DFT results

crystal	symmetry	case	theory	result
Pt3CoGeSi3	Pm	-0.5% biaxial strain in the (001) plane	r²SCAN	cell length a 5.436 Å; cell parameter along the b axis 3.523 Å; unit-cell parameter c 6.014 Å; density ρ 11.55 g/cm³; average nearest-neighbor distance ⟨d_NN⟩ 2.362 Å; shortest Si–neighbor distance in the first coordination shell 2.314 Å
rhombohedral ScBi2AlO6	R-3	-	PBEsol	cell length a 5.621 Å; unit-cell parameter c 13.24 Å; density ρ 8.056 g/cm³; average nearest-neighbor distance ⟨d_NN⟩ 2.034 Å
tetragonal SrPbZr2O6	I-42m	+1.5% (001) biaxial strain	PBEsol	cell length a 5.839 Å; unit-cell parameter c 8.275 Å; density ρ 6.747 g/cm³; average nearest-neighbor distance ⟨d_NN⟩ 2.198 Å; shortest Sr–neighbor distance in the first coordination shell 2.608 Å; longest Sr bond length in the first coordination shell 2.920 Å
monoclinic Cd6S2SeTe3	Cm	-2% (001) biaxial strain	LDA	cell length a 15.76 Å; cell parameter along the b axis 4.255 Å; unit-cell parameter c 10.53 Å; density ρ 5.853 g/cm³; average nearest-neighbor distance ⟨d_NN⟩ 2.580 Å; shortest S–neighbor distance in the first coordination shell 2.491 Å
rhombohedral Zr2Ti2VN5	R-3m	-0.8% (0001) biaxial strain	PBEsol	cell length a 3.037 Å; unit-cell parameter c 37.68 Å; density ρ 6.606 g/cm³; average nearest-neighbor distance ⟨d_NN⟩ 2.140 Å; shortest V–neighbor distance in the first coordination shell 2.089 Å; longest V bond length in the first coordination shell 2.089 Å
monoclinic In4Ga2P3Sb3	Cm	-1.6% (001) biaxial strain	PBEsol	cell length a 13.85 Å; cell parameter along the b axis 4.210 Å; unit-cell parameter c 12.31 Å; density ρ 5.383 g/cm³; average nearest-neighbor distance ⟨d_NN⟩ 2.516 Å; shortest Ga–neighbor distance in the first coordination shell 2.372 Å
hexagonal TiMoS2Te2	P-6m2	+1.5% (0001) biaxial strain	PBE+D3(BJ)	cell length a 3.452 Å; unit-cell parameter c 12.31 Å; density ρ 6.054 g/cm³; average nearest-neighbor distance ⟨d_NN⟩ 2.589 Å; shortest S–neighbor distance in the first coordination shell 2.468 Å; longest S bond length in the first coordination shell 2.468 Å
rhombohedral VAl5	R-3c	-	PBE	cell length a 4.948 Å; unit-cell parameter c 26.10 Å; density ρ 3.346 g/cm³; average nearest-neighbor distance ⟨d_NN⟩ 2.709 Å
tetragonal Sr2RuSnO6	I4/m	uniaxial strain ε = -0.5% along [001]	PBEsol	cell length a 5.589 Å; unit-cell parameter c 8.066 Å; density ρ 6.472 g/cm³; average nearest-neighbor distance ⟨d_NN⟩ 2.103 Å; shortest Sn–neighbor distance in the first coordination shell 2.049 Å; longest Sn bond length in the first coordination shell 2.062 Å
monoclinic GaAl2B2N5	Cm	uniaxial strain ε = -2% along [001]	PBEsol	cell length a 15.03 Å; cell parameter along the b axis 2.892 Å; unit-cell parameter c 4.100 Å; density ρ 4.172 g/cm³; average nearest-neighbor distance ⟨d_NN⟩ 1.683 Å; shortest N–neighbor distance in the first coordination shell 1.562 Å
monoclinic ordered Ta0.5Nb1.5CN	Cm	uniaxial strain ε = -2% along [010]	LDA	cell length a 10.80 Å; cell parameter along the b axis 3.535 Å; unit-cell parameter c 6.398 Å; density ρ 8.623 g/cm³; average nearest-neighbor distance ⟨d_NN⟩ 2.074 Å; shortest C–neighbor distance in the first coordination shell 2.098 Å
tetragonal Ba2ScGaO4F2	I4/mmm	+0.5% (110) biaxial strain	LDA	cell length a 5.640 Å; unit-cell parameter c 8.259 Å; density ρ 6.211 g/cm³; average nearest-neighbor distance ⟨d_NN⟩ 2.147 Å; shortest F–neighbor distance in the first coordination shell 2.055 Å; longest F bond length in the first coordination shell 2.075 Å